Calculated properties

Task: estimate the r2SCAN ΔSCF on r2SCAN+rVV10 geometries result for a C atom (in C3CoNO4; bonded to O and Co, and to Ir of the surface) of reacted Co(CO)3(NO) (split into C2CoNO3 (on Ir) and CO (on Ir and O)) on (111) surface of iridium with 25% of its fcc hollows occupied by oxygen in a 2×2 superstructure (coverage 0.98 per nm²) (remark: its lab check passed, but had no case like this; other products may be lower).
Answer: core-level C 1s binding energy (from the Fermi level, calibrated to one measured line) 285.62 eV

Q: What does optB86b-vdW on r2SCAN geometries give for Sb migration by the vacancy mechanism in NiAl (Pm-3m) (starting from Sb on Ni's site and a vacancy of Ni, whose lowest pair has Sb moved to Al's site) (remark: not checked against measurements; may not be converged with the cell's size; the host rearranges differently round the pair and the lone vacancy)?
A: The solute-vacancy binding energy (positive if they attract) is 0.59 eV.

Task: estimate the r2SCAN+rVV10 result for the band of the O-H stretch of weakly hydrogen-bonded OH bonded to Si (the higher in wavenumber of 2 such; 2 modes per cell) at the reacting site before the step O-H* + HfCp(NMe2)3 → O-Hf(NMe2)3* + CpH on OH-terminated α-cristobalite SiO2(101) with 4.9 single Si-OH groups per nm² (1.6 nm² cell).
Answer: mean length of the stretching bonds 0.964 Å, Cartesian force constant between the bond's two atoms (along the bond) 48.9 eV/Å² and hydrogen-bond length from H to O 2.55 Å

Q: What does DFT-r2SCAN give for an O atom (bonded to 4 Zn; 3.42 Å from the defect) at an O vacancy holding one H (charge -1; as H on metal; the missing O was bonded to 1 Ga and 3 Zn; nearest metals Ga at 1.7 Å, Zn at 1.8 Å, Zn at 2.3 Å, Zn at 2.6 Å and Zn at 3.1 Å) in amorphous ternary oxide containing gallium and zinc in a mole ratio of 1 to 5 (remark: such values missed their lab check; a learned potential made the glass; it may ionize in a larger cell; metals trap two of the electrons, and in HSE06 such forms are almost never as stable as charge +1)?
A: The quadrupole coupling C_Q of ¹⁷O is -1.62 MHz and the field-gradient asymmetry η is 0.88.

Task: estimate the HSE06 (relaxed in HSE06) + transition-state theory with r2SCAN prefactors result for interstitial H in amorphous In-Al-Zn oxide (In:Al:Zn = 3:1:2) (mean over samples) (remark: a learned potential made the glass; the activation energy is too high, to judge by measurements on In-Ga-Zn oxides).
Answer: log10 of the defect's diffusivity in cm²/s (charge +1, at 100 °C) -18.6, log10 of the defect's diffusivity in cm²/s (charge +1, at 200 °C) -15.0, log10 of the defect's diffusivity in cm²/s (charge +1, at 300 °C) -12.6 and log10 of the defect's diffusivity in cm²/s (charge +1, at 400 °C) -11.0

Q: What does r2SCAN with semicore states give for an O atom (bonded to 2 In and 2 Ga at 1.93 to 2.21 Å) in amorphous In-Ga oxide (In:Ga = 1:2) (defect-free, quenched sample 8) (remark: such values missed their lab check; a learned potential made the glass)?
A: The quadrupole coupling C_Q of ¹⁷O is 1.28 MHz.

Q: What does r2SCAN ΔSCF give for a Zn atom (neighbours O at 1.95, 1.97, 2.00 and 2.04 Å; nearest metal Ga at 3.04 Å; 2.01 Å from the defect) at an O vacancy (charge +2; the missing O was bonded to 2 Ga and 1 Zn; nearest metals Ga at 1.6 Å, Ga at 2.0 Å, Zn at 2.0 Å, Zn at 3.0 Å and Zn at 3.4 Å) in amorphous ternary oxide containing gallium and zinc in a mole ratio of 1 to 1 (remark: not checked against measurements; a learned potential made the glass; includes a lasting rearrangement of the glass; without the cell's charged background, about 0.2 eV higher per unit of positive charge)?
A: The core-level Zn 2p binding-energy shift (relative to its element's mean in the defect-free film) is -0.03 eV.

Q: What does RPBE on r2SCAN geometries give for a Ga-on-N substitution in TaN (tantalum nitride) (P-6m2, No. 187) (remark: not checked against measurements; may not be converged with the cell's size)?
A: The solution energy (against bulk Ga and N2) is 7.64 eV.

Task: estimate the r2SCAN+rVV10 result for rock salt Al0.75Sc0.25N with Zn on 8.33% of the cation sites and Hf on 8.33% of the cation sites (stress-free, one quasi-random Al28Sc12Hf4Zn4N48 cell).
Answer: volume per cation site 19.11 Å³

Q: What does PBEsol ΔSCF on r2SCAN+rVV10 geometries give for an O atom (bonded to C and Hf) of intact adsorbed Hf(OMe)4 on hydroxylated anatase TiO2(001), with 4.7 terminal OH per nm² (coverage 0.78 per nm²) (remark: its lab check passed, but had no case like this; the real surface's full reconstruction is left out)?
A: The core-level O 1s binding energy (from the vacuum level of the adsorbate-free surface, calibrated to one measured line) is 537.05 eV and the core-level O 1s binding-energy shift (relative to the substrate's own line) is 1.36 eV.

Task: estimate the DFT-r2SCAN result for a B–N defect pair (B_Al–N_i) in wurtzite AlN (P63mc, No. 186) (charge -1, Cs symmetry).
Answer: bond length N-B (the shortest at the defect) 1.468 Å and net spin moment 0 μB

Task: estimate the DFT-PBEsol result for diffusion of interstitial N in theta-Al2O3 (path: the lowest for long-range travel along one line, charge -3) (remark: a rival form or path lies close; not checked against measurements).
Answer: lowest principal value of the saddle's elastic dipole less the ground state's orientation average (positive if it expands the crystal) -10.4 eV, middle principal value of the saddle's elastic dipole less the ground state's orientation average (positive if it expands the crystal) -1.8 eV and highest principal value of the saddle's elastic dipole less the ground state's orientation average (positive if it expands the crystal) 4.2 eV

Task: estimate the optB86b-vdW on r2SCAN geometries result for Sb diffusion via vacancies in Pd2Si (palladium silicide) (P-62m, No. 189) (on Pd's site, paired with a vacancy of Pd) (remark: the same calculation in r2SCAN missed its lab check; the whole cell distorts, so it may depend on the cell's size; an upper bound).
Answer: activation energy of diffusion at a fixed vacancy concentration 0.79 eV

Q: What does DFT-HSE06 give for H-decorated O vacancy near the interface of amorphous HfO2 on amorphous Al2O3 (5.0 Å into the amorphous Al2O3 from interface 1) (remark: one site in one model; the defect moves or rebonds away from this site; an unsure charge correction; a lower structure may be missing; the passivant doesn't stay bonded at the defect; includes a wider rearrangement of the stack; its depth differs with its charge; not checked against measurements)?
A: The binding energy (positive if bound) relative to interstitial H 4.6 Å into the amorphous Al2O3 (Fermi level at the VBM of amorphous HfO2) is 0.16 eV and the binding energy (positive if bound) relative to interstitial H 4.6 Å into the amorphous Al2O3 (Fermi level at mid-gap of amorphous HfO2) is 0.16 eV.

Q: What does DFT-PBEsol give for Ruddlesden-Popper-type Ca5Sn4O13 (stress-free, space group Cmc21, the ideal Ruddlesden-Popper cell's axes a ≤ b) (remark: not checked against measurements)?
A: The mean bond angle at the anions that join octahedra is 145.4 degrees and the largest deviation of a cell angle from 90° is 1.8 degrees.

Q: What does DFT-PBEsol give for CdSe (cadmium selenide) (F-43m, No. 216) (in tension along [111], other stresses relaxed)?
A: The true tensile stress (at 15% tensile strain) is 8.63 GPa, the true tensile stress (at 16.9% tensile strain) is 8.96 GPa, the true tensile stress (at 17.5% tensile strain) is 8.93 GPa, the true tensile stress (at 18.8% tensile strain) is 8.67 GPa and the true tensile stress (at 20% tensile strain) is 7.88 GPa.

Task: estimate the ωB97M-V//ωB97X-D3(BJ) result for the gas-phase ion-pair formation e⁻ + SnCl3(SMe) → SnCl3⁻ + SMe⁺ (rearranged) + e⁻ (remark: not checked against measurements).
Answer: thermochemical threshold energy at 0 K 6.50 eV

Task: estimate the r2SCAN-D4/SMD//B3LYP-D4 result for the aqueous cleavage of the Si-O bond of Si(NH2)(OH)2-OSiH3 (a cluster model of silicon oxynitride) by F⁻ with NH4⁺ (3 further explicit waters, etchant at 1 mol/L, its parts already together, associative path) (remark: this method missed its lab check).
Answer: Gibbs energy barrier at 25 °C (largest rise from the reactants or any minimum reached first) 58.4 kJ/mol and log10 of the Eyring rate per bond in s⁻¹ (25 °C, 1 mol/L of preassociated etchant) 2.6

Task: estimate the r2SCAN+rVV10 result for Ge dangling-bond defect of the Ge_2O≡Ge type near the interface of HfO2 on Ge(001) (0.4 Å into the Ge from interface 2, the lower (001) face of Ge against HfO2, total charge 0, reaction: among the atoms of Ge-H + HF, a step that breaks Ge-H, O-Hf, Hf-O, O-H and Hf-F and forms Ge-F, Hf-O and H-H) (remark: one path at one site in one model; an end point may not be fully relaxed; may include a change elsewhere in the stack; the path dips below its start; not checked against measurements).
Answer: reaction energy (final less initial state) 1.14 eV

Task: estimate the r2SCAN on HSE06 geometries result for a Zn-on-Sn substitution in rutile O2Sn (P42/mnm, No. 136) (charge -1, spin 1/2, about Cs symmetry, nucleus: Sn with 6 O at 2.00 to 2.13 Å, 2.13 Å from the atom with the most spin) (remark: the isotropic part lacks core polarization).
Answer: isotropic ¹¹⁹Sn hyperfine coupling a 155 MHz and axial ¹¹⁹Sn hyperfine coupling b (A∥ = a + 2b) 5.23 MHz

Task: estimate the PBE0-D3(BJ)/SMD//B3LYP-D4 result for hydrolytic cleavage of the germanium–silicon bond of the SiGe model compound Ge(SiH3)(OH)F-SiH3 by H2O in an aqueous medium (3 further explicit waters, in pure water, associative path) (remark: this method missed its lab check; the change with temperature is unreliable; ωB97M-V's barriers for Ge and SiGe are far above those from measured etch rates).
Answer: log10 of the Eyring rate per bond in s⁻¹ (80 °C, in pure water) -10.8 and log10 of the Eyring rate per bond in s⁻¹ (160 °C, in pure water) -8.0

Task: estimate the DFT-HSE06 result for an Ir-on-Ga substitution in ordered Ga0.125Al0.875N (Cm, No. 8) (an ordered alloy).
Answer: zero phonon line (electron capture at charge +1) 3.01 eV, relaxation energy (electron capture at charge +1) 0.71 eV, mean phonon energy (electron capture at charge +1) 89 meV, lower bound on the Huang Rhys factor (electron capture at charge +1) 7.9, classical barrier to nonradiative capture (electron capture at charge +1) 1.88 eV and emission peak if radiative (electron capture at charge +1) 2.30 eV

Q: What does r2SCAN-D4//ωB97X-D3(BJ) give for the gas-phase dissociative electron attachment e⁻ + YH(NEtMe)2 → Y(NEtMe)2⁻ + H (remark: not checked against measurements)?
A: The thermochemical threshold energy at 0 K is 2.40 eV.

Task: estimate the r2SCAN on r2SCAN+rVV10 geometries result for a surface Hf atom (bonded to 4 F and 4 O; 2.2 Å below the adsorbate-free surface's top heavy atom) beside intact adsorbed AsH3 on fluorinated monoclinic HfO2(-111) surface (18.3 F/nm²) (coverage 0.76 per nm²) (remark: the surface is metastable, as it has a lower form; a bond of the surface opens).
Answer: Bader charge of Hf (ground state) 2.73 e and Bader charge of Hf (with the core hole, counting its charge) 2.91 e

Task: estimate the DFT-r2SCAN result for an In atom (neighbours O at 2.10, 2.12, 2.15 and 2.23 Å; H at 1.84 Å; nearest metal In at 3.17 Å; 1.84 Å from the defect) at an O vacancy holding two H (charge 0; as two H on metals; the missing O was bonded to 3 In and 1 Zn; nearest metals In at 2.2 Å, Zn at 2.2 Å, In at 2.3 Å, In at 2.5 Å and Ga at 3.2 Å) in amorphous 4:1:1 indium-gallium-zinc oxide (remark: such values missed their lab check, which had only other elements; a learned potential made the glass).
Answer: quadrupole coupling C_Q of ¹¹⁵In 306 MHz and field-gradient asymmetry η 0.72

Q: What does harmonic transition-state theory on optB88-vdW//rev-vdW-DF2 give for the elementary step cyclo[C(CH3)(SiI2)CHCHCHCH]* → cyclo[C(CH3)(SiI)CHCHCHCH]* + I* on Si-terminated HfSi (210), axes b < c < a (remark: the same calculation in rev-vdW-DF2 missed its lab check on barriers)?
A: The log10 of the forward rate constant in s⁻¹ (200 °C) is 13.0, the log10 of the forward rate constant in s⁻¹ (300 °C) is 13.1, the log10 of the forward rate constant in s⁻¹ (400 °C) is 13.1 and the log10 of the backward rate constant in s⁻¹ (300 °C, per site at unit coverages) is 9.9.

Task: estimate the DD-r2SCAN result for a B–Be defect pair (B_Ga–Be_i) in wurtzite GaN (P63mc, No. 186) (in its lowest form at each charge) (remark: not checked against measurements).
Answer: lowest principal value of the elastic dipole (positive if it expands the crystal) (charge +2, Fermi level at the valence band top) -11.7 eV, middle principal value of the elastic dipole (positive if it expands the crystal) (charge +2, Fermi level at the valence band top) -3.5 eV and highest principal value of the elastic dipole (positive if it expands the crystal) (charge +2, Fermi level at the valence band top) 8.4 eV

Q: What does HSE06 on r2SCAN geometries give for a Zn atom (bonded to 3 O and 1 H; to 5 O without the defect; 1.73 Å from the defect) at an O vacancy holding one H (charge -1; as H on metal; the missing O was bonded to 1 Ga and 3 Zn; nearest metals Zn at 1.9 Å, Zn at 2.0 Å, Ga at 2.1 Å, Zn at 2.7 Å and Ga at 2.8 Å) in amorphous 1:3:6 indium-gallium-zinc oxide (remark: such values missed their lab check; a learned potential made the glass; metals trap two of the electrons, and in HSE06 such forms are almost never as stable as charge +1)?
A: The quadrupole coupling C_Q of ⁶⁷Zn is -21.9 MHz.

Q: What does HSE06 on r2SCAN geometries give for an In atom (bonded to 6 O; 3.75 Å from the defect) at interstitial H (charge -1; as H on metal; nearest metals In at 1.9 Å, In at 2.7 Å, In at 2.9 Å, In at 3.1 Å and In at 3.2 Å) in amorphous In2O3 (a-In2O3) (remark: such values missed their lab check, which had only other elements; a learned potential made the glass; usually not the lowest form at this charge)?
A: The quadrupole coupling C_Q of ¹¹⁵In is 133 MHz.

Task: estimate the DFT-r2SCAN result for C on S's site next to W on Mo's site in 2H-MoS2 (P63/mmc) (2H polytype, at the measured lattice, charge 0, Cs symmetry, local vibrational mode: the 3rd highest of 3).
Answer: share of the mode's kinetic energy (on the defect's C) 0.86, share of the mode's kinetic energy (on a Mo 2.02 Å from the defect's C, the higher in share of 2 such) 0.05, share of the mode's kinetic energy (on a Mo 2.02 Å from the defect's C, the lower in share of 2 such) 0.04 and angle of the motion from the c axis (for the defect's C) 13 degrees

Q: What does HISS give for Mg on C's site next to interstitial H in C (Fd-3m) (net spin 1 μB at charge 0 and 0 μB at charge -1)?
A: The mass-weighted displacement ΔQ between the charge states (0/-1) is 0.52 amu^½ Å and the largest displacement of an atom between the charge states (0/-1) is 0.14 Å.

Task: estimate the binary-encounter-Bethe (BEB) theory on G0W0 levels//ωB97X-D3(BJ) result for gaseous POF3 (name: phosphoryl fluoride) (remark: not checked against measurements).
Answer: electron-impact ionization rate coefficient (Maxwellian electrons, kT = 2 eV) 2.1e-17 m³/s, electron-impact ionization rate coefficient (Maxwellian electrons, kT = 3 eV) 3.1e-16 m³/s, electron-impact ionization rate coefficient (Maxwellian electrons, kT = 5 eV) 3.5e-15 m³/s and electron-impact ionization rate coefficient (Maxwellian electrons, kT = 10 eV) 2.8e-14 m³/s